Relaxed structures from a DFT study of an adatom of N on free-standing monolayer GaS

They can include metastable forms and reference structures, such as a clean host or a free molecule. Learned potentials proposed many of the starting structures, and made any amorphous part.

A slab (Ga72NS72, charge +2, net moment 1 μB), relaxed in r2SCAN+rVV10:
145
Lattice="21.4627 0 0 -10.7314 18.5873 0 0 0 21" pbc="T T F"
S 17.872 2.074 8.047
S -1.793 5.173 8.037
S -3.576 8.27 8.026
S -5.36 11.362 8.036
S -1.788 17.55 8.036
S 1.782 17.552 8.025
S 5.355 17.555 8.037
S -0.018 2.065 8.117
S 3.567 2.055 8.117
S 7.137 2.068 8.071
S 10.71 2.065 8.06
S 14.294 2.065 8.055
S 1.786 5.142 8.092
S 5.359 5.15 8.08
S 8.922 5.168 8.07
S 12.501 5.175 8.092
S 16.091 5.176 8.057
S 0.002 8.247 8.075
S 3.585 8.245 8.097
S 7.156 8.26 8.069
S 10.717 8.277 8.07
S 14.299 8.281 8.062
S -1.786 11.354 8.058
S 1.797 11.354 8.107
S 5.384 11.36 8.1
S 8.952 11.371 8.08
S 12.51 11.373 8.071
S -7.145 14.457 8.088
S -3.571 14.454 8.059
S 0.005 14.458 8.06
S 3.59 14.463 8.08
S 7.173 14.471 8.094
S 10.735 14.471 8.117
S -5.36 17.547 8.088
S 8.935 17.571 8.117
S -8.968 17.57 8.197
Ga 7.183 0.004 9.129
Ga 17.837 0.021 9.135
Ga 8.928 3.103 9.135
Ga 12.503 3.089 9.113
Ga 16.083 3.106 9.112
Ga 19.633 3.131 9.135
Ga -3.574 6.216 9.112
Ga -0.012 6.18 9.145
Ga 10.7 6.214 9.131
Ga 14.307 6.216 9.112
Ga -5.353 9.3 9.114
Ga -1.797 9.287 9.125
Ga 1.787 9.273 9.139
Ga 12.508 9.305 9.135
Ga -3.577 12.385 9.127
Ga -0.012 12.398 9.128
Ga 3.593 12.402 9.138
Ga 14.321 12.366 9.129
Ga -8.926 15.47 9.149
Ga -5.342 15.476 9.146
Ga -1.783 15.494 9.127
Ga 1.789 15.504 9.125
Ga 5.375 15.511 9.145
Ga -7.128 18.584 9.15
Ga 0.001 18.576 9.114
Ga 3.562 18.577 9.112
Ga 21.41 0.032 9.212
Ga 1.775 3.094 9.183
Ga 5.368 3.1 9.171
Ga 3.577 6.174 9.16
Ga 7.14 6.2 9.153
Ga 5.38 9.284 9.151
Ga 8.932 9.304 9.153
Ga 7.174 12.403 9.16
Ga 10.731 12.389 9.17
Ga 8.941 15.505 9.183
Ga 7.26 0.009 11.566
Ga 17.765 0.031 11.57
Ga 3.857 0.06 11.576
Ga 1.756 3.09 11.617
Ga 5.376 3.106 11.614
Ga 8.935 3.107 11.576
Ga 12.5 3.093 11.557
Ga 16.067 3.115 11.553
Ga 19.588 3.188 11.57
Ga -3.587 6.231 11.55
Ga -0.015 6.184 11.585
Ga 3.575 6.176 11.598
Ga 7.142 6.201 11.592
Ga 10.701 6.214 11.574
Ga 14.303 6.216 11.557
Ga -5.346 9.284 11.553
Ga -1.794 9.284 11.565
Ga 1.788 9.274 11.583
Ga 5.379 9.285 11.592
Ga 8.933 9.302 11.592
Ga 12.508 9.297 11.576
Ga 14.355 12.297 11.566
Ga -3.562 12.371 11.566
Ga -0.006 12.395 11.57
Ga 3.593 12.401 11.584
Ga 7.172 12.404 11.598
Ga 10.73 12.38 11.614
Ga 12.608 15.218 11.576
Ga -5.295 15.449 11.581
Ga -1.763 15.489 11.566
Ga 1.794 15.503 11.565
Ga 5.37 15.511 11.585
Ga 8.935 15.523 11.618
Ga 0.019 18.578 11.553
Ga 3.542 18.581 11.551
Ga 21.165 0.173 11.652
S 10.724 2.06 12.624
S 14.286 2.069 12.611
S 17.833 2.096 12.645
S 12.508 5.171 12.591
S 16.084 5.182 12.608
S -0.005 8.255 12.64
S 3.58 8.254 12.645
S 14.31 8.271 12.621
S -1.777 11.346 12.638
S 1.793 11.356 12.608
S 5.374 11.36 12.642
S 0.018 14.454 12.637
S 3.58 14.465 12.636
S 3.569 2.042 12.703
S 7.167 2.057 12.666
S -0.111 2.205 12.704
S -1.833 5.216 12.668
S 1.78 5.159 12.672
S 5.364 5.16 12.687
S 8.935 5.165 12.653
S -3.581 8.267 12.652
S 7.157 8.26 12.677
S 10.726 8.268 12.653
S -5.33 11.32 12.66
S 8.946 11.363 12.687
S 12.534 11.353 12.666
S -7.048 14.342 12.687
S -3.528 14.429 12.657
S 7.155 14.468 12.671
S 10.748 14.476 12.703
S -5.212 17.521 12.687
S -1.736 17.545 12.66
S 1.782 17.557 12.653
S 5.298 17.568 12.669
S 8.767 17.582 12.705
N -9.711 17.999 12.824
S -8.381 17.23 12.975

A slab (Ga72NS72, charge +1), relaxed in r2SCAN+rVV10:
145
Lattice="21.4627 0 0 -10.7314 18.5873 0 0 0 21" pbc="T T F"
S 7.162 2.082 7.915
S 10.735 2.075 7.905
S 14.308 2.074 7.91
S 17.882 2.077 7.922
S 5.365 5.163 7.943
S 8.945 5.178 7.922
S 12.521 5.177 7.917
S 16.096 5.173 7.929
S -0.003 8.242 7.944
S 3.571 8.245 7.942
S -3.578 8.257 7.939
S 7.151 8.264 7.931
S 10.731 8.273 7.929
S 14.307 8.271 7.932
S -1.79 11.347 7.928
S 1.783 11.344 7.929
S 5.357 11.349 7.928
S -5.368 11.36 7.94
S 8.936 11.362 7.937
S 12.515 11.366 7.939
S -0.002 14.447 7.919
S 3.571 14.447 7.922
S -7.137 14.456 7.915
S -3.571 14.453 7.92
S 7.142 14.455 7.931
S 10.698 14.454 7.916
S 1.787 17.549 7.897
S 5.35 17.548 7.898
S -5.35 17.565 7.937
S -1.774 17.552 7.896
S -0.002 2.031 8.02
S 3.58 2.065 7.968
S -1.787 5.148 7.953
S 1.784 5.14 7.961
S -8.945 17.588 7.973
S 8.939 17.565 7.988
Ga 12.51 15.492 8.87
Ga 3.61 0.006 9.01
Ga 7.201 0.02 8.977
Ga 10.745 0.008 8.973
Ga 14.295 0.004 8.975
Ga 17.831 0.019 8.994
Ga 5.388 3.106 9.014
Ga 8.959 3.113 8.989
Ga 12.522 3.109 8.985
Ga 16.087 3.107 8.997
Ga 19.65 3.094 9.038
Ga -0.004 6.185 9.03
Ga 3.575 6.188 9.024
Ga 7.16 6.202 9.007
Ga 10.736 6.203 8.998
Ga 14.306 6.2 9.002
Ga 17.883 6.192 9.016
Ga -1.788 9.285 9.013
Ga 1.784 9.283 9.014
Ga 5.358 9.286 9.009
Ga 8.938 9.29 9.006
Ga 12.518 9.289 9.008
Ga 16.098 9.286 9.011
Ga -3.567 12.386 9.001
Ga 0 12.383 9.001
Ga 3.567 12.383 9.001
Ga 7.135 12.386 9.004
Ga 10.72 12.384 9.003
Ga 14.308 12.385 8.996
Ga -5.34 15.493 8.986
Ga -1.777 15.494 8.989
Ga 1.784 15.491 8.988
Ga 5.346 15.494 8.996
Ga 8.909 15.485 9.016
Ga 1.791 3.094 9.051
Ga 10.715 18.566 9.096
Ga 12.473 15.13 11.283
Ga 7.268 0.034 11.408
Ga 10.759 0.01 11.411
Ga 14.276 0.005 11.413
Ga 17.768 0.02 11.421
Ga 3.767 0.052 11.447
Ga 8.971 3.119 11.428
Ga 12.522 3.111 11.423
Ga 16.079 3.111 11.436
Ga 7.167 6.208 11.446
Ga 10.739 6.205 11.437
Ga 14.304 6.202 11.44
Ga 5.356 9.285 11.447
Ga 8.938 9.289 11.444
Ga 12.518 9.288 11.447
Ga 16.096 9.286 11.449
Ga -3.563 12.388 11.438
Ga -0.001 12.383 11.439
Ga 3.563 12.382 11.439
Ga 7.125 12.384 11.44
Ga 10.704 12.362 11.45
Ga 14.314 12.358 11.444
Ga -5.316 15.503 11.418
Ga -1.771 15.496 11.429
Ga 1.781 15.49 11.426
Ga 5.333 15.492 11.436
Ga 1.788 3.081 11.482
Ga 5.417 3.126 11.453
Ga 19.64 3.091 11.474
Ga -0.005 6.183 11.468
Ga 3.575 6.186 11.462
Ga 17.88 6.193 11.455
Ga -1.788 9.285 11.451
Ga 1.783 9.283 11.452
Ga 8.876 15.496 11.452
Ga 10.599 18.535 11.551
S 3.626 2.084 12.55
S 7.195 2.076 12.515
S 10.744 2.07 12.497
S 14.295 2.067 12.498
S 17.846 2.065 12.53
S 1.788 5.145 12.547
S -1.798 5.154 12.542
S 5.383 5.174 12.533
S 8.955 5.174 12.514
S 12.519 5.169 12.512
S 16.085 5.169 12.521
S -3.582 8.263 12.528
S -0.004 8.251 12.532
S 3.572 8.252 12.529
S 7.154 8.268 12.525
S 10.73 8.269 12.522
S 14.304 8.268 12.524
S 5.351 11.35 12.521
S -5.366 11.372 12.521
S -1.79 11.355 12.521
S 1.78 11.351 12.52
S 8.927 11.363 12.523
S 12.515 11.368 12.525
S 3.558 14.449 12.508
S 7.119 14.442 12.522
S -7.164 14.505 12.513
S -3.569 14.455 12.51
S -0.002 14.452 12.506
S 10.709 14.471 12.544
S 8.755 17.549 12.523
S -5.206 17.558 12.506
S -1.735 17.558 12.507
S 1.782 17.554 12.502
S 5.295 17.553 12.515
S -0.015 2.042 12.556
N -9.777 17.567 12.859
S -8.264 17.558 13.104

A slab (Ga72NS72, net moment 1 μB), relaxed in r2SCAN+rVV10:
145
Lattice="21.4627 0 0 -10.7314 18.5873 0 0 0 21" pbc="T T F"
S 16.083 5.171 7.95
S -3.576 8.27 7.942
S -5.358 11.361 7.946
S 7.135 2.066 7.994
S 10.715 2.068 7.964
S 14.293 2.069 7.955
S 17.867 2.067 7.965
S 1.786 5.135 8.017
S 5.351 5.139 8.013
S -1.792 5.177 7.952
S 8.926 5.163 7.98
S 12.502 5.169 7.955
S 3.58 8.245 7.99
S 0.01 8.25 7.978
S 7.148 8.252 7.99
S 10.718 8.265 7.971
S 14.296 8.27 7.951
S -1.775 11.355 7.961
S 1.802 11.352 7.974
S 5.375 11.357 7.987
S 8.943 11.364 7.993
S 12.51 11.368 7.972
S -7.145 14.462 7.993
S -3.567 14.455 7.972
S 0.014 14.452 7.967
S 3.594 14.456 7.98
S 7.171 14.469 8.006
S 10.73 14.469 8.017
S -1.784 17.549 7.96
S -5.374 17.554 8.036
S 1.793 17.551 7.957
S 5.371 17.557 7.978
S -0.016 2.042 8.091
S 3.557 2.031 8.079
S -8.97 17.565 8.104
S 8.966 17.58 8.078
Ga 10.738 0 9.031
Ga 14.305 0.006 9.035
Ga 12.507 3.104 9.031
Ga 16.077 3.107 9.03
Ga 10.72 6.199 9.043
Ga 14.294 6.203 9.024
Ga 17.874 6.208 9.019
Ga -5.368 9.294 9.018
Ga -1.787 9.288 9.033
Ga 12.512 9.297 9.038
Ga -7.146 12.377 9.033
Ga -3.568 12.382 9.033
Ga 0.012 12.386 9.04
Ga -1.773 15.486 9.041
Ga 1.8 15.491 9.041
Ga 7.18 0.002 9.056
Ga 17.865 0.021 9.078
Ga 1.772 3.093 9.138
Ga 5.358 3.084 9.108
Ga 8.934 3.098 9.053
Ga 19.626 3.13 9.054
Ga -0.01 6.187 9.062
Ga 3.569 6.187 9.081
Ga 7.143 6.188 9.068
Ga 1.794 9.288 9.054
Ga 5.364 9.29 9.062
Ga 8.936 9.294 9.058
Ga 3.585 12.39 9.054
Ga 7.157 12.396 9.069
Ga 10.731 12.395 9.072
Ga -5.346 15.472 9.07
Ga 5.372 15.498 9.065
Ga 8.945 15.499 9.107
Ga 12.529 15.466 9.093
Ga -7.16 18.554 9.143
Ga 21.453 0.006 9.24
Ga 7.247 0 11.487
Ga 10.758 0.001 11.468
Ga 14.293 0.01 11.472
Ga 17.822 0.03 11.511
Ga 5.348 3.074 11.546
Ga 8.938 3.102 11.491
Ga 12.505 3.108 11.468
Ga 16.062 3.117 11.468
Ga 19.577 3.2 11.477
Ga -0.015 6.197 11.503
Ga 3.568 6.193 11.518
Ga 7.143 6.187 11.506
Ga 10.721 6.2 11.48
Ga 14.289 6.207 11.46
Ga 17.855 6.234 11.456
Ga -1.787 9.288 11.471
Ga 1.794 9.292 11.491
Ga 5.365 9.293 11.5
Ga 8.939 9.295 11.496
Ga 12.512 9.296 11.475
Ga 16.097 9.289 11.455
Ga -7.122 12.338 11.465
Ga -3.555 12.368 11.472
Ga 0.016 12.384 11.477
Ga 3.585 12.39 11.491
Ga 7.156 12.396 11.506
Ga 10.735 12.402 11.51
Ga -8.862 15.404 11.521
Ga -5.302 15.447 11.504
Ga -1.753 15.48 11.479
Ga 1.805 15.49 11.479
Ga 5.369 15.499 11.504
Ga 8.942 15.512 11.541
Ga 1.744 3.092 11.57
Ga -6.992 18.541 11.587
Ga 21.333 0.115 11.7
S 10.731 2.064 12.549
S 14.283 2.077 12.545
S 12.511 5.17 12.546
S 16.074 5.186 12.533
S -3.589 8.28 12.543
S 14.305 8.267 12.537
S -5.339 11.33 12.549
S -1.77 11.347 12.549
S 3.555 2.024 12.634
S 7.17 2.054 12.585
S 17.83 2.105 12.568
S -0.149 2.254 12.612
S -1.848 5.241 12.571
S 1.778 5.181 12.6
S 5.357 5.153 12.593
S 8.942 5.164 12.568
S -0.001 8.269 12.559
S 3.578 8.265 12.578
S 7.152 8.257 12.572
S 10.731 8.262 12.559
S 1.797 11.357 12.562
S 5.368 11.357 12.573
S 8.946 11.359 12.576
S 12.532 11.355 12.558
S -7.065 14.362 12.576
S -3.52 14.422 12.564
S 0.026 14.447 12.553
S 3.582 14.455 12.564
S 7.149 14.455 12.588
S 10.75 14.468 12.597
S -5.198 17.511 12.603
S -1.725 17.541 12.565
S 1.794 17.555 12.554
S 5.319 17.566 12.576
S 8.815 17.563 12.639
S -8.438 17.197 12.972
N -9.588 18.322 13.058

A slab (Ga72NS72, net moment 1 μB), relaxed in r2SCAN+rVV10:
145
Lattice="21.4627 0 0 -10.7314 18.5873 0 0 0 21" pbc="T T F"
S 7.138 2.069 7.921
S 10.716 2.071 7.897
S 14.294 2.073 7.892
S 17.871 2.076 7.906
S 1.785 5.141 7.947
S -1.791 5.165 7.908
S 5.356 5.15 7.942
S 8.929 5.169 7.916
S 12.504 5.174 7.897
S 16.084 5.174 7.894
S 0.008 8.249 7.918
S -3.576 8.265 7.892
S 3.582 8.251 7.925
S 7.154 8.263 7.93
S 10.721 8.272 7.917
S 14.297 8.273 7.899
S -5.36 11.361 7.895
S -1.777 11.352 7.902
S 1.802 11.351 7.91
S 5.378 11.361 7.925
S 8.952 11.377 7.944
S 12.509 11.373 7.924
S -3.568 14.451 7.909
S 0.011 14.45 7.901
S 3.591 14.456 7.915
S 7.173 14.472 7.946
S -5.37 17.548 7.947
S -1.787 17.549 7.893
S 1.785 17.552 7.888
S 5.36 17.555 7.902
S -0.014 2.035 8.028
S 3.561 2.047 7.983
S -7.153 14.465 7.955
S 10.743 14.484 7.991
S -8.973 17.574 8.025
S 8.962 17.583 8.029
Ga 7.172 0.001 8.983
Ga 10.732 0.002 8.964
Ga 14.298 0.006 8.966
Ga 17.847 0.025 9.003
Ga 5.359 3.09 9.027
Ga 8.934 3.102 8.986
Ga 12.506 3.106 8.968
Ga 16.078 3.109 8.972
Ga 19.637 3.116 9.009
Ga -0.007 6.187 9.002
Ga 3.571 6.19 9.012
Ga 7.147 6.196 9.003
Ga 10.721 6.203 8.984
Ga 14.295 6.205 8.969
Ga 17.876 6.202 8.97
Ga -5.366 9.292 8.967
Ga -1.786 9.286 8.977
Ga 1.793 9.288 8.991
Ga 5.365 9.295 9
Ga 8.94 9.303 9.004
Ga 12.513 9.301 8.988
Ga -7.146 12.375 8.987
Ga -3.567 12.382 8.977
Ga 0.011 12.385 8.978
Ga 3.584 12.39 8.99
Ga 7.157 12.401 9.012
Ga 10.737 12.403 9.031
Ga -5.342 15.478 9.007
Ga -1.774 15.486 8.975
Ga 1.796 15.491 8.974
Ga 5.369 15.5 8.999
Ga -7.149 18.57 9.045
Ga 1.777 3.095 9.058
Ga -8.924 15.503 9.052
Ga 8.938 15.503 9.06
Ga -0.003 0.003 9.185
Ga 7.221 0 11.415
Ga 10.742 0.003 11.401
Ga 14.275 0.009 11.403
Ga 17.783 0.032 11.43
Ga 8.935 3.103 11.424
Ga 12.502 3.109 11.405
Ga 16.064 3.118 11.41
Ga 19.601 3.162 11.438
Ga -0.01 6.192 11.442
Ga 3.571 6.192 11.449
Ga 7.146 6.193 11.441
Ga 10.721 6.203 11.421
Ga 14.291 6.206 11.406
Ga 17.864 6.218 11.407
Ga -5.361 9.282 11.404
Ga -1.783 9.285 11.414
Ga 1.794 9.29 11.429
Ga 5.365 9.295 11.437
Ga 8.942 9.305 11.441
Ga 12.513 9.299 11.426
Ga -7.119 12.332 11.418
Ga -3.553 12.369 11.415
Ga 0.015 12.384 11.415
Ga 3.583 12.39 11.427
Ga 7.154 12.4 11.449
Ga -5.298 15.453 11.442
Ga -1.757 15.482 11.413
Ga 1.798 15.491 11.412
Ga 5.362 15.501 11.439
Ga 1.759 3.091 11.49
Ga 5.349 3.076 11.465
Ga 10.744 12.42 11.469
Ga -8.829 15.424 11.491
Ga 8.931 15.521 11.491
Ga -7.046 18.522 11.482
Ga 21.328 0.074 11.65
S 3.559 2.018 12.543
S 7.163 2.054 12.511
S 10.725 2.066 12.483
S 14.279 2.076 12.478
S 17.828 2.097 12.51
S -1.832 5.216 12.514
S 1.784 5.173 12.533
S 5.359 5.153 12.522
S 8.94 5.164 12.504
S 12.509 5.17 12.486
S 16.074 5.183 12.481
S -3.581 8.269 12.489
S 0.001 8.263 12.5
S 3.578 8.262 12.513
S 7.154 8.263 12.511
S 10.73 8.264 12.505
S 14.306 8.267 12.485
S -5.333 11.326 12.497
S -1.768 11.346 12.49
S 1.796 11.355 12.499
S 5.365 11.358 12.512
S 8.948 11.373 12.523
S 12.535 11.358 12.514
S -7.051 14.359 12.528
S -3.519 14.424 12.504
S 0.022 14.448 12.488
S 3.575 14.455 12.497
S 7.14 14.457 12.532
S 10.762 14.5 12.547
S -5.233 17.518 12.524
S -1.745 17.545 12.494
S 1.777 17.556 12.486
S 5.292 17.566 12.511
S -0.099 2.207 12.567
S 8.754 17.573 12.56
S -8.41 17.259 12.972
N -9.834 18.01 13.112

A slab (Ga72NS72, charge +1), relaxed in HSE06:
145
Lattice="21.5908 0 0 -10.7954 18.6982 0 0 0 21" pbc="T T F"
S 7.202 2.091 7.892
S 10.798 2.086 7.879
S 14.394 2.084 7.883
S 17.991 2.087 7.901
S -1.797 5.179 7.927
S 1.795 5.169 7.94
S 5.395 5.192 7.916
S 8.997 5.204 7.893
S 12.596 5.204 7.887
S 16.193 5.201 7.899
S -3.598 8.304 7.908
S -0.002 8.292 7.917
S 3.592 8.294 7.915
S 7.193 8.31 7.901
S 10.794 8.317 7.895
S 14.393 8.316 7.898
S -5.398 11.424 7.905
S -1.8 11.416 7.9
S 1.795 11.413 7.901
S 5.39 11.418 7.899
S 8.989 11.426 7.904
S 12.59 11.429 7.903
S -7.174 14.535 7.877
S -3.593 14.54 7.893
S -0.002 14.534 7.892
S 3.594 14.535 7.894
S 7.188 14.543 7.904
S 10.758 14.534 7.878
S -5.388 17.671 7.921
S -1.788 17.657 7.873
S 1.798 17.654 7.871
S 5.386 17.655 7.875
S -0.001 2.04 8.007
S 3.599 2.073 7.957
S -9 17.689 7.973
S 9.001 17.674 7.973
Ga 12.587 15.565 8.821
Ga 7.241 0.02 8.949
Ga 10.808 0.007 8.939
Ga 14.383 0.004 8.941
Ga 12.596 3.125 8.948
Ga 3.63 0.004 8.993
Ga 17.941 0.019 8.966
Ga 1.8 3.114 9.027
Ga 5.421 3.126 8.985
Ga 9.011 3.129 8.955
Ga 16.183 3.124 8.962
Ga 19.767 3.115 9.008
Ga -0.005 6.223 8.997
Ga 3.597 6.225 8.991
Ga 7.202 6.236 8.969
Ga 10.799 6.236 8.959
Ga 14.392 6.234 8.962
Ga 17.989 6.228 8.978
Ga -1.799 9.34 8.975
Ga 1.795 9.34 8.977
Ga 5.392 9.342 8.971
Ga 8.992 9.342 8.965
Ga 12.593 9.339 8.965
Ga 16.194 9.339 8.969
Ga -3.589 12.458 8.962
Ga 0 12.458 8.964
Ga 3.59 12.458 8.964
Ga 7.18 12.459 8.965
Ga 10.785 12.452 8.959
Ga 14.395 12.451 8.954
Ga -5.374 15.582 8.95
Ga -1.787 15.586 8.954
Ga 1.796 15.583 8.952
Ga 5.379 15.587 8.961
Ga 8.966 15.578 8.98
Ga 10.78 18.679 9.087
Ga 12.557 15.161 11.25
Ga 7.307 0.032 11.406
Ga 10.822 0.009 11.401
Ga 14.363 0.005 11.404
Ga 17.88 0.018 11.418
Ga 9.024 3.135 11.418
Ga 12.596 3.128 11.41
Ga 16.173 3.129 11.426
Ga 5.452 3.152 11.447
Ga 7.21 6.245 11.432
Ga 10.802 6.238 11.422
Ga 14.389 6.236 11.425
Ga 17.983 6.234 11.441
Ga -1.8 9.343 11.437
Ga 1.794 9.342 11.439
Ga 5.391 9.343 11.433
Ga 8.992 9.339 11.427
Ga 12.593 9.336 11.428
Ga 16.192 9.339 11.431
Ga 10.767 12.423 11.432
Ga 14.404 12.42 11.426
Ga -3.585 12.461 11.422
Ga 0 12.459 11.425
Ga 3.586 12.458 11.426
Ga 7.17 12.458 11.425
Ga -5.352 15.59 11.407
Ga -1.782 15.587 11.418
Ga 1.793 15.583 11.415
Ga 5.367 15.585 11.425
Ga 8.936 15.588 11.439
Ga 3.797 0.068 11.454
Ga 1.798 3.112 11.482
Ga 19.75 3.125 11.468
Ga -0.006 6.226 11.459
Ga 3.599 6.229 11.453
Ga 10.654 18.682 11.567
S 3.651 2.113 12.54
S 7.238 2.088 12.501
S 10.808 2.081 12.478
S 14.38 2.079 12.479
S 17.951 2.079 12.514
S -1.814 5.198 12.526
S 1.799 5.188 12.533
S 5.418 5.212 12.517
S 9.008 5.204 12.493
S 12.594 5.199 12.489
S 16.18 5.2 12.499
S -3.605 8.314 12.505
S -0.005 8.308 12.512
S 3.595 8.307 12.508
S 7.198 8.317 12.502
S 10.795 8.315 12.496
S 14.39 8.314 12.499
S -5.396 11.433 12.498
S -1.801 11.425 12.498
S 1.792 11.422 12.499
S 5.385 11.42 12.498
S 8.98 11.424 12.499
S 12.59 11.428 12.498
S -3.591 14.54 12.488
S -0.001 14.539 12.486
S 3.582 14.536 12.488
S 7.167 14.529 12.499
S 10.778 14.543 12.519
S -7.206 14.575 12.494
S 8.816 17.649 12.514
S -5.243 17.656 12.497
S -1.746 17.662 12.49
S 1.793 17.659 12.483
S 5.329 17.657 12.498
S -0.027 2.087 12.554
N -9.821 17.754 12.897
S -8.322 17.702 13.129

A slab (Ga72NS72, charge -1), relaxed in r2SCAN+rVV10:
145
Lattice="21.4627 0 0 -10.7314 18.5873 0 0 0 21" pbc="T T F"
S 10.709 2.071 7.847
S 14.291 2.073 7.842
S 12.497 5.176 7.845
S 16.081 5.174 7.843
S -3.574 8.264 7.836
S 14.292 8.277 7.848
S -5.357 11.36 7.842
S -1.786 17.546 7.842
S 1.788 17.55 7.836
S 7.126 2.065 7.888
S 17.873 2.072 7.869
S 1.783 5.128 7.927
S 5.351 5.144 7.911
S -1.789 5.162 7.864
S 8.922 5.168 7.872
S 0.012 8.243 7.877
S 3.583 8.245 7.889
S 7.152 8.263 7.893
S 10.717 8.276 7.872
S -1.773 11.35 7.854
S 1.807 11.348 7.869
S 5.382 11.362 7.89
S 8.953 11.382 7.911
S 12.506 11.384 7.889
S 0.016 14.447 7.854
S -7.151 14.469 7.913
S -3.567 14.451 7.869
S 3.599 14.455 7.877
S 7.183 14.48 7.928
S -5.374 17.546 7.913
S 5.367 17.555 7.864
S -0.015 2.015 8.036
S 3.548 2.04 7.954
S 10.739 14.494 7.956
S 8.979 17.593 8.036
S -8.968 17.569 8.074
Ga 10.731 -0.002 8.911
Ga 14.301 0.005 8.917
Ga 8.921 3.097 8.941
Ga 12.501 3.106 8.915
Ga 16.081 3.107 8.924
Ga 10.714 6.206 8.936
Ga 14.292 6.208 8.915
Ga 17.878 6.2 8.917
Ga -5.365 9.295 8.911
Ga -1.785 9.283 8.928
Ga 12.51 9.313 8.942
Ga -7.14 12.389 8.945
Ga -3.567 12.381 8.929
Ga 0.014 12.383 8.931
Ga -1.774 15.486 8.929
Ga 1.8 15.491 8.927
Ga -3.567 18.576 8.945
Ga 17.855 0.024 8.985
Ga 5.336 3.076 9.002
Ga 19.638 3.112 8.985
Ga -0.008 6.178 8.969
Ga 3.567 6.182 8.982
Ga 7.139 6.192 8.965
Ga 1.795 9.284 8.951
Ga 5.365 9.295 8.963
Ga 8.938 9.31 8.966
Ga 3.589 12.391 8.951
Ga 7.162 12.408 8.983
Ga 10.736 12.428 9.003
Ga -5.349 15.48 8.979
Ga 5.377 15.505 8.969
Ga 1.774 3.076 9.058
Ga -8.921 15.475 9.086
Ga 8.955 15.513 9.059
Ga -7.131 18.576 9.085
Ga -10.725 18.583 9.273
Ga 10.744 -0.002 11.346
Ga -5.358 9.282 11.347
Ga 14.27 0.008 11.352
Ga 17.778 0.029 11.41
Ga 5.314 3.049 11.442
Ga 8.921 3.097 11.377
Ga 12.495 3.11 11.35
Ga 16.061 3.119 11.361
Ga 19.594 3.176 11.41
Ga -0.015 6.187 11.409
Ga 3.566 6.185 11.418
Ga 7.136 6.187 11.402
Ga 10.714 6.206 11.373
Ga 14.285 6.211 11.351
Ga 17.859 6.225 11.353
Ga -1.783 9.281 11.365
Ga 1.795 9.286 11.388
Ga 5.364 9.295 11.4
Ga 8.941 9.314 11.402
Ga 12.51 9.313 11.378
Ga -7.101 12.342 11.375
Ga -3.549 12.362 11.367
Ga 0.019 12.38 11.367
Ga 3.587 12.389 11.388
Ga 7.158 12.408 11.419
Ga 10.749 12.461 11.442
Ga -5.293 15.448 11.417
Ga -1.749 15.48 11.367
Ga 1.802 15.491 11.365
Ga 5.366 15.507 11.409
Ga -3.509 18.566 11.375
Ga 1.742 3.068 11.495
Ga -8.796 15.458 11.527
Ga 8.947 15.547 11.496
Ga -7.054 18.478 11.526
Ga 21.363 0.059 11.764
S 10.722 2.064 12.428
S 14.269 2.079 12.424
S 12.505 5.172 12.432
S 16.066 5.19 12.424
S -3.585 8.271 12.437
S 14.305 8.269 12.428
S -5.319 11.308 12.448
S -1.761 11.339 12.44
S 0.031 14.442 12.44
S -1.722 17.54 12.447
S 1.776 17.556 12.436
S 3.549 2.02 12.546
S 7.161 2.045 12.463
S 17.809 2.11 12.472
S 5.358 5.149 12.484
S -1.852 5.242 12.476
S 1.779 5.183 12.502
S 8.939 5.162 12.457
S 0 8.267 12.456
S 3.579 8.264 12.475
S 7.154 8.262 12.469
S 10.73 8.265 12.457
S 1.798 11.353 12.455
S 5.364 11.357 12.475
S 8.952 11.373 12.485
S 12.541 11.363 12.464
S -7.007 14.323 12.51
S -3.496 14.41 12.456
S 3.572 14.454 12.456
S 7.133 14.456 12.502
S 10.757 14.505 12.546
S -5.177 17.495 12.51
S 5.266 17.57 12.476
S -0.141 2.26 12.566
S 8.704 17.58 12.567
S -8.449 17.271 12.914
N -9.809 18.053 13.164
